Calculated properties

ωB97X-D3(BJ) predicts that the reactant complex of the gas-phase ligand exchange Si(CH3)3(N(CH3)2) + Al(CH3)3 → Si(CH3)4 + Al(N(CH3)2)(CH3)2 (multiplicity = 1) has a Al-N distance (bond that the reaction forms) of 2.08 Å and a Al-N Mayer bond order (bond that the reaction forms) of 0.42. ωB97X-D3(BJ) predicts that the gas-phase protolysis AlH(CH3)2 + N2H4 → Al(NH2NH)(CH3)2 + H2 has a Al-N distance (new bond in the first product) of 1.84 Å, a Al-N Mayer bond order (new bond in the first product) of 1.37, a Hirshfeld charge on the Al in the first product of 0.52 e, a H-H distance (new bond in the second product) of 0.76 Å and a H-H Mayer bond order (new bond in the second product) of 1.00. B3LYP-D4/C-PCM predicts that the first transition state in the aqueous cleavage of the Al-N bond of Al(OH)2(H2O)-NHAl(OH)2(H2O) (a cluster model of AlN) by NH2OH (by its O) (3 further explicit waters, etchant at 1 mol/L, a path on which the metal first binds the new group; at this point: Al-O forms and H transfer) has a Al-N distance (bond to the leaving group) of 1.952 Å, a magnitude of the imaginary frequency of 209 cm-1, a Al-O distance (forming bond) of 2.114 Å and an angle between the forming bond and the bond to the leaving group of 86 degrees. ωB97X-D3(BJ) gives the gas-phase reaction Al(CH3CH(CH3)O)(CH3)2 + Si(NH2)(OSiH3)3 → Al(CH3)2(NH2) + Si(OSiH3)3(OCH(CH3)2) (second reactant: a molecular model of an amino group on oxide; surface modeled: silicon oxynitride) a Al-N distance (new bond in the first product) of 1.78 Å, a Al-N Mayer bond order (new bond in the first product) of 1.20, a Hirshfeld charge on the Al in the first product of 0.58 e, a Si-O distance (new bond in the second product) of 1.62 Å, a Si-O Mayer bond order (new bond in the second product) of 1.22 and a Hirshfeld charge on the Si at the reaction site in the second product of 0.60 e. ωB97X-D3(BJ) predicts that the reactant complex of the gas-phase ligand exchange Si(CH3)3(N(CH3)2) + AlCl3 → SiCl(CH3)3 + Al(N(CH3)2)Cl2 (singlet) has a Al-N distance (bond that the reaction forms) of 1.98 Å and a Al-N Mayer bond order (bond that the reaction forms) of 0.63. ωB97X-D3(BJ) gives the reaction of AlCl₃ with N₂H₄ to form Al(NH₂NH)Cl₂ and HCl in the gas phase a Al-N distance (new bond in the first product) of 1.80 Å, a Al-N Mayer bond order (new bond in the first product) of 1.52, a Hirshfeld charge on the Al in the first product of 0.49 e, a H-Cl distance (new bond in the second product) of 1.28 Å and a H-Cl Mayer bond order (new bond in the second product) of 0.99. ωB97X-D3(BJ) gives gaseous Al(NCO)2⁺ (singlet, cation of: bis(isocyanato)aluminium) a Al-N distance (center to ligand) of 1.672 Å and a N-Al-N angle of 180 degrees. ωB97X-D3(BJ) gives the gas-phase ligand exchange Al(CH3CH(CH3)O)(CH3)2 + SiH3N(CH3)2 → Al(N(CH3)2)(CH3)2 + SiH3OCH(CH3)2 a Al-N distance (new bond in the first product) of 1.78 Å, a Al-N Mayer bond order (new bond in the first product) of 1.14, a Hirshfeld charge on the Al in the first product of 0.57 e, a Si-O distance (new bond in the second product) of 1.64 Å, a Si-O Mayer bond order (new bond in the second product) of 1.13 and a Hirshfeld charge on the Si in the second product of 0.37 e. B3LYP-D4/C-PCM predicts that the third transition state of the Al-N bond rupture mechanism in the wet etching of AlN by aqueous HF₂⁻ (cluster model Al(OH)₂(H₂O)-NHAl(OH)₂(H₂O)) (3 further explicit waters, etchant at 1 mol/L, a path on which the metal first binds the new group; at this point: Al-N breaks) has a Al-N distance (bond to the leaving group) of 3.075 Å and a magnitude of the imaginary frequency of 91 cm-1. ωB97X-D3(BJ) predicts that the reactant complex of the gas-phase ligand exchange Nb((CH3)3CN)(N(CH3)2)3 + Al(CH3)3 → Nb((CH3)3CN)(N(CH3)2)2(CH3) + Al(N(CH3)2)(CH3)2 (multiplicity = 1) has a Al-N distance (bond that the reaction forms) of 2.02 Å and a Al-N Mayer bond order (bond that the reaction forms) of 0.42.